Relaxed structures from a DFT study of NiCp2 adsorbed on bare anatase TiO2(101)

They can include metastable forms and reference structures, such as a clean host or a free molecule. Learned potentials proposed many of the starting structures, and made any amorphous part.

A slab (C10H10NiO96Ti48, net moment 2 μB), relaxed in r2SCAN+rVV10 with the first 36 atoms held:
165
Lattice="11.3252 0 0 0 10.2475 0 0 0 34" pbc="T T F"
O 3.773 1.525 5
O 7.548 1.525 5
O 11.323 1.525 5
O 1.885 6.649 5
O 5.661 6.649 5
O 9.436 6.649 5
O 1.886 3.627 5.66
O 5.661 3.627 5.66
O 9.436 3.627 5.66
O 3.773 8.751 5.66
O 7.548 8.751 5.66
O 11.323 8.751 5.66
Ti 3.774 3.12 5.878
Ti 7.549 3.12 5.878
Ti 11.324 3.12 5.878
Ti 1.886 8.243 5.878
Ti 5.661 8.243 5.878
Ti 9.436 8.243 5.878
Ti 3.773 0.345 6.408
Ti 7.548 0.345 6.408
Ti 11.323 0.345 6.408
O 3.773 5.083 6.402
O 7.548 5.083 6.402
O 11.323 5.083 6.402
Ti 1.885 5.469 6.408
Ti 5.66 5.469 6.408
Ti 9.435 5.469 6.408
O 1.886 10.207 6.402
O 5.661 10.207 6.402
O 9.436 10.207 6.402
O 3.773 2.171 7.378
O 7.549 2.171 7.378
O 11.324 2.171 7.378
O 1.886 7.295 7.378
O 5.661 7.295 7.378
O 9.436 7.295 7.378
O 1.886 5.039 8.451
O 5.661 5.039 8.451
O 9.435 5.039 8.452
O 3.774 10.163 8.45
O 7.548 10.163 8.451
O 11.323 10.163 8.45
Ti 3.774 1.668 9.319
Ti 7.548 1.667 9.32
Ti 11.323 1.668 9.319
Ti 1.886 6.791 9.32
Ti 5.662 6.79 9.321
Ti 9.435 6.79 9.321
O 1.886 2.065 9.374
O 5.661 2.065 9.374
O 9.436 2.065 9.375
O 3.774 7.188 9.374
O 7.548 7.188 9.374
O 11.323 7.188 9.374
O 3.773 3.564 9.941
O 7.548 3.563 9.942
O 11.323 3.564 9.941
O 1.886 8.687 9.939
O 5.661 8.687 9.939
O 9.436 8.687 9.939
Ti 1.886 3.948 9.988
Ti 5.661 3.948 9.99
Ti 9.436 3.948 9.99
Ti 3.774 9.071 9.986
Ti 7.548 9.072 9.989
Ti 11.323 9.071 9.986
O 3.774 0.604 10.847
O 7.548 0.604 10.847
O 11.323 0.604 10.847
O 1.886 5.728 10.847
O 5.662 5.728 10.848
O 9.435 5.728 10.848
O 1.886 3.519 11.959
O 5.661 3.519 11.962
O 9.436 3.519 11.962
O 3.774 8.644 11.956
O 7.548 8.643 11.96
O 11.323 8.644 11.956
Ti 3.774 0.182 12.803
Ti 7.548 0.179 12.809
Ti 11.322 0.182 12.803
Ti 1.886 5.303 12.807
Ti 5.662 5.302 12.81
Ti 9.435 5.302 12.81
O 1.886 0.561 12.866
O 5.661 0.561 12.868
O 9.436 0.561 12.868
O 3.774 5.683 12.867
O 7.548 5.683 12.87
O 11.323 5.684 12.867
O 3.774 2.058 13.435
O 7.548 2.059 13.433
O 11.323 2.058 13.435
O 1.886 7.183 13.43
O 5.661 7.183 13.432
O 9.436 7.183 13.432
Ti 1.886 2.458 13.479
Ti 5.662 2.46 13.483
Ti 9.435 2.46 13.483
Ti 3.774 7.581 13.473
Ti 7.548 7.585 13.48
Ti 11.323 7.581 13.473
O 1.886 4.209 14.356
O 5.661 4.209 14.359
O 9.436 4.209 14.359
O 3.774 9.331 14.352
O 7.549 9.332 14.356
O 11.323 9.331 14.352
O 1.886 1.956 15.428
O 5.666 1.956 15.434
O 9.431 1.956 15.434
O 3.774 7.079 15.425
O 7.548 7.08 15.432
O 11.323 7.079 15.425
Ti 1.886 3.791 16.38
Ti 5.66 3.788 16.388
Ti 9.437 3.788 16.388
O 0 4.176 16.399
O 3.772 4.176 16.399
O 7.548 4.171 16.407
Ti 3.775 8.914 16.367
Ti 7.548 8.908 16.388
Ti 11.322 8.914 16.367
O 1.886 9.299 16.391
O 5.661 9.298 16.396
O 9.436 9.298 16.397
Ti 1.886 1.008 16.923
Ti 5.666 1.011 16.933
Ti 9.431 1.011 16.933
Ti 3.773 6.138 16.925
Ti 7.548 6.135 16.931
Ti 11.323 6.138 16.925
O -0.001 0.503 17.146
O 3.773 0.503 17.147
O 7.548 0.505 17.157
O 1.886 5.63 17.155
O 5.659 5.63 17.154
O 9.438 5.63 17.155
O 1.886 2.61 17.803
O 5.647 2.61 17.809
O 9.449 2.61 17.809
O 0.003 7.74 17.8
O 3.769 7.74 17.799
O 7.548 7.733 17.807
H 0.107 1.839 19.47
H 3.671 1.831 19.479
H 0.088 9.373 19.517
H 3.669 9.365 19.516
C 0.1 1.209 20.347
C 3.671 1.199 20.354
C 0.086 10.036 20.369
C 3.673 10.025 20.371
Ni 1.882 0.511 21.322
C 0.116 1.673 21.698
C 3.656 1.658 21.706
C 0.119 9.625 21.73
C 3.635 9.61 21.73
H 0.14 2.706 22.007
H 3.639 2.69 22.018
H 0.14 8.604 22.079
H 3.604 8.588 22.075
C 0.122 0.543 22.551
C 3.639 0.525 22.555
H 3.604 0.538 23.634
H 0.155 0.559 23.63

A slab (C10H10NiO96Ti48, net moment 2 μB), relaxed in r2SCAN+rVV10 with the first 36 atoms held:
165
Lattice="11.3252 0 0 0 10.2475 0 0 0 34" pbc="T T F"
O 3.773 1.525 5
O 7.548 1.525 5
O 11.323 1.525 5
O 1.885 6.649 5
O 5.661 6.649 5
O 9.436 6.649 5
O 1.886 3.627 5.66
O 5.661 3.627 5.66
O 9.436 3.627 5.66
O 3.773 8.751 5.66
O 7.548 8.751 5.66
O 11.323 8.751 5.66
Ti 3.774 3.12 5.878
Ti 7.549 3.12 5.878
Ti 11.324 3.12 5.878
Ti 1.886 8.243 5.878
Ti 5.661 8.243 5.878
Ti 9.436 8.243 5.878
Ti 3.773 0.345 6.408
Ti 7.548 0.345 6.408
Ti 11.323 0.345 6.408
O 3.773 5.083 6.402
O 7.548 5.083 6.402
O 11.323 5.083 6.402
Ti 1.885 5.469 6.408
Ti 5.66 5.469 6.408
Ti 9.435 5.469 6.408
O 1.886 10.207 6.402
O 5.661 10.207 6.402
O 9.436 10.207 6.402
O 3.773 2.171 7.378
O 7.549 2.171 7.378
O 11.324 2.171 7.378
O 1.886 7.295 7.378
O 5.661 7.295 7.378
O 9.436 7.295 7.378
O 1.886 5.039 8.451
O 5.66 5.039 8.451
O 9.436 5.039 8.451
O 3.773 10.163 8.451
O 7.548 10.163 8.45
O 11.324 10.163 8.45
Ti 3.773 1.667 9.32
Ti 7.548 1.668 9.319
Ti 11.324 1.668 9.319
Ti 1.886 6.79 9.321
Ti 5.66 6.79 9.321
Ti 9.436 6.79 9.32
O 1.886 2.065 9.375
O 5.661 2.065 9.374
O 9.436 2.065 9.374
O 3.773 7.188 9.374
O 7.548 7.188 9.374
O 11.324 7.188 9.374
O 3.773 3.563 9.942
O 7.548 3.563 9.941
O 11.324 3.563 9.941
O 1.886 8.687 9.939
O 5.661 8.687 9.939
O 9.436 8.687 9.938
Ti 1.886 3.948 9.99
Ti 5.66 3.948 9.99
Ti 9.436 3.947 9.988
Ti 3.773 9.072 9.988
Ti 7.548 9.07 9.986
Ti 11.324 9.07 9.986
O 3.773 0.604 10.847
O 7.548 0.604 10.846
O 11.324 0.604 10.847
O 1.887 5.727 10.848
O 5.66 5.727 10.848
O 9.436 5.727 10.847
O 1.886 3.519 11.962
O 5.661 3.519 11.962
O 9.436 3.519 11.96
O 3.773 8.643 11.96
O 7.548 8.643 11.956
O 11.324 8.643 11.956
Ti -0.001 0.181 12.803
Ti 3.773 0.178 12.809
Ti 7.547 0.182 12.803
Ti 1.887 5.301 12.81
Ti 5.659 5.301 12.81
Ti 9.436 5.302 12.807
O 1.886 0.56 12.868
O 5.661 0.56 12.868
O 9.436 0.561 12.866
O 3.773 5.682 12.87
O 7.548 5.683 12.866
O 11.324 5.683 12.867
O 3.773 2.059 13.434
O 7.548 2.058 13.435
O 11.324 2.058 13.435
O 1.886 7.182 13.432
O 5.66 7.182 13.431
O 9.436 7.182 13.429
Ti 1.887 2.459 13.483
Ti 5.66 2.459 13.483
Ti 9.436 2.458 13.479
Ti 3.773 7.584 13.48
Ti 7.548 7.58 13.472
Ti 11.324 7.581 13.473
O 1.886 4.208 14.359
O 5.661 4.208 14.359
O 9.436 4.208 14.356
O 3.773 9.331 14.356
O 7.548 9.33 14.351
O 11.324 9.33 14.352
O 1.891 1.955 15.434
O 5.656 1.955 15.435
O 9.435 1.955 15.428
O 3.773 7.079 15.432
O 7.547 7.078 15.424
O 11.324 7.078 15.425
Ti 1.885 3.787 16.388
Ti 5.662 3.786 16.389
Ti 9.436 3.789 16.381
O 3.773 4.17 16.408
O 7.55 4.175 16.399
O 11.322 4.175 16.4
Ti -0.001 8.913 16.367
Ti 3.773 8.907 16.388
Ti 7.546 8.913 16.366
O 1.886 9.297 16.397
O 5.66 9.297 16.396
O 9.436 9.298 16.391
Ti 1.89 1.01 16.933
Ti 5.656 1.009 16.933
Ti 9.435 1.006 16.923
Ti 3.773 6.134 16.931
Ti 7.548 6.137 16.924
Ti 11.323 6.137 16.925
O 7.549 0.501 17.147
O 11.323 0.502 17.146
O 3.773 0.504 17.157
O 1.884 5.629 17.154
O 5.663 5.629 17.154
O 9.436 5.629 17.155
O 1.873 2.609 17.809
O 5.675 2.608 17.81
O 9.435 2.609 17.804
O 3.773 7.732 17.806
O 7.553 7.738 17.798
O 11.319 7.739 17.8
H 7.662 1.812 19.512
H 11.221 1.849 19.469
H 7.707 9.347 19.499
H 11.287 9.384 19.516
C 11.243 1.22 20.346
C 7.675 1.164 20.375
C 7.697 9.991 20.366
C 11.283 10.047 20.368
Ni 9.479 0.49 21.326
C 7.686 1.597 21.736
C 11.224 1.683 21.696
C 7.748 9.55 21.716
C 11.264 9.636 21.729
H 11.183 2.716 22.006
H 7.797 8.522 22.041
H 7.685 2.624 22.069
H 11.263 8.615 22.078
C 11.243 0.554 22.55
C 7.725 0.45 22.563
H 7.764 0.442 23.642
H 11.214 0.57 23.628
